{"compound": "hydroxylated anatase TiO2(001) slab with 4.7 terminally bound OH per nm² of surface", "system": "surface Ti atom (bonded to 5 O, and to Cl of the adsorbate; 1.6 Å below the adsorbate-free surface's top heavy atom; one of 2 alike) beside intact adsorbed TiCl4, θ = 0.78 nm⁻²", "method": "HSE06 ΔSCF on r2SCAN+rVV10 geometries", "remark": "its lab check passed, but had no case like this; the real surface's full reconstruction is left out; a bond of the surface opens; less sure for a transition metal in a compound", "EB(Ti 2p3/2) − EB(substrate Ti 2p3/2) [eV]": -0.22}